HfLi2Ag2Hg [Cm, #8] by TM => density of states within about 0.4 eV of the Fermi level 0.466 states/eV per atom